DFT results

With DFT-HSE06, we obtain for a 2D slab of Ta2Te3S (remark: doubtful: this k-mesh is coarse for a metal) an electron work function of 5.21 eV.

Calculations on F substituting for O (4-fold site) in SnSiO4 (Cmmm) (1/16 substitution) with DFT-PBEsol (remark: doubtful) yield a substitution energy of 0.34 eV.